First-principles data

ordered Sn0.5Ge0.5 (P63mc, no. 186), [11-20] axis strained by +1.6%, remaining dimensions unchanged; GFN1-xTB (tight binding); energy relative to the unstrained cell: 2.169 meV/atom; uniaxial stress, positive in tension: 1.546 GPa
In2Ga2P3As (R3m), -3% biaxial strain in the (0001) plane; GFN1-xTB (tight binding); energy relative to the unstrained cell: 18.09 meV/atom; mean in-plane stress, positive in tension: -4.154 GPa
Cu2InGaO4 (P-3m1, no. 164), uniaxially strained by +1.5% along [0001]; MACE-MPA-0+D3(BJ) (machine-learned potential); energy relative to the unstrained cell: 2.525 meV/atom; uniaxial stress, positive in tension: 4.278 GPa
carbon (C), atomically thin sheet, +3.2% in-plane biaxial strain; GGA-PBE; energy relative to the unstrained cell: 64.39 meV/atom; mean in-plane stress, positive in tension: 11.41 N/m
MgZnO2 (Pmmn), -1% biaxial strain in the (010) plane; rigid-ion Morse (force field); energy relative to the unstrained cell: 2.078 meV/atom; mean in-plane stress, positive in tension: -3.667 GPa
YScSi2O7 (C2, no. 5), (001)-plane biaxial strain: -1%; GGA-PBE; energy relative to the unstrained cell: 1.874 meV/atom; mean in-plane stress, positive in tension: -2.211 GPa
In4TeSe2S (Fmm2, no. 42), (001)-plane biaxial strain: -1%; GGA-PBEsol; energy relative to the unstrained cell: 1.121 meV/atom; mean in-plane stress, positive in tension: -0.673 GPa
D022 titanium trialuminide, uniaxially strained by -0.8% along [110]; PET-OMat-S (machine-learned potential); energy relative to the unstrained cell: 0.744 meV/atom; uniaxial stress, positive in tension: -1.908 GPa
BST50 (BaSrTi2O6) (I4mm, no. 107), (001)-plane biaxial strain: +1.2%; GGA-PBEsol; energy relative to the unstrained cell: 3.346 meV/atom; mean in-plane stress, positive in tension: 3.829 GPa
SnPtS4 (P2/m, no. 10), (001)-plane biaxial strain: -2%; PET-OMAD-S+D3(BJ) (machine-learned potential); energy relative to the unstrained cell: 5.219 meV/atom; mean in-plane stress, positive in tension: -2.317 GPa
zirconium ditelluride (ZrTe2), atomically thin sheet, +0.75% in-plane biaxial strain; PET-OMAD-S (machine-learned potential); energy relative to the unstrained cell: 0.650 meV/atom; mean in-plane stress, positive in tension: 0.327 N/m
indium phosphide (InP), uniaxially strained by -2.25% along [110]; r²SCAN; energy relative to the unstrained cell: 3.967 meV/atom; uniaxial stress, positive in tension: -2.191 GPa
ordered Ge1.5Si1.5N4 (Pm, no. 6), (001)-plane biaxial strain: -2%; GGA-PBE; energy relative to the unstrained cell: 12.47 meV/atom; mean in-plane stress, positive in tension: -8.228 GPa
ordered Sn0.5Ge0.5O (P4/nmm, no. 129), under biaxial strain of +3% in the (001) plane, other dimensions fixed; r2SCAN+rVV10; energy relative to the unstrained cell: 17.89 meV/atom; mean in-plane stress, positive in tension: 6.125 GPa
rock-salt SnP (Fm-3m), -1.5% uniaxial strain along [001]; MACE-MPA-0 (machine-learned potential); energy relative to the unstrained cell: 2.816 meV/atom; uniaxial stress, positive in tension: -2.888 GPa
LaNiZn2 (Cmmm, no. 65), uniaxially strained by +1.2% along [010]; GGA-PBEsol (remark: doubtful); energy relative to the unstrained cell: 0.575 meV/atom